Simulation summary

- free-standing (100) slab of monoclinic (P21/c) ZrO2 with 6 cation layers, double-sided HCl adsorption, 2 per side per 28 Å² cell: r2SCAN+rVV10 (remark: not checked against measurements; sensitive to the arrangement of H; the k-mesh can miss a band edge) electron affinity (from the bulk band edge, mean of both faces) 4.50 eV
- freestanding (101)-oriented tetragonal HfO2 (P42/nmc) thin film with a thickness of 5 cation layers, indices based on a 3.6 × 3.6 × 5.2 Å unit cell, F substituted for 2 O per 45 Å² on each face, 2 F per O removed: r2SCAN+rVV10 (remark: not checked against measurements; it may have no barrier to the lower form; only metastable; the k-mesh can miss a band edge) electron affinity (from the bulk band edge, mean of both faces) 4.04 eV